Computed values

We ran DFT-HSE06 on $\mathrm{Si_{Pd}}$ (site 2 of 2) in D022 Pd$_3$In (substitution level 1/24) (remark: doubtful: it includes the strain energy of another functional's geometry) and found that its substitution energy is 0.37 eV.
We ran r2SCAN+SOC on Cd substituting for In in Mg2Ni3In3 (P63/mcm) (1 in 12) and found that its substitution energy is 0.55 eV.
When $\mathrm{Mo_{Sc}}$ in ScZrN$_2$ (P4/mmm, No. 123) (substitution level 1/8) is calculated with DFT-r2SCAN, the substitution energy is 3.77 eV.
When Pd substituting for Pt (8-fold site) in LaPt4Ga6 (P-6m2) (1 in 12) is calculated with DFT-PBEsol, the substitution energy is 0.30 eV.
When Rh substituting for Pt in PtCu3 (Pm-3m) (1 in 8) is calculated with DFT-r2SCAN, the substitution energy is 0.86 eV.
When $\mathrm{Se_{Br}}$ (2-fold site) in InCdBr$_3$ (Pnma, No. 62) (substitution level 1/24) is calculated with DFT-PBEsol, the substitution energy is 1.53 eV.
We ran DFT-PBEsol on $\mathrm{Hg_{Tl}}$ in TlBr (P6$_3$/mmc, No. 194) (substitution level 1/18) and found that its substitution energy is 1.64 eV.
When $\mathrm{Sc_{Hf}}$ (8-fold site) in Hf$_3$GeO$_8$ (I$\bar{4}$2m, No. 121) (substitution level 1/12) is calculated with MACE-MPA-0 (machine-learned potential), the substitution energy is 2.17 eV.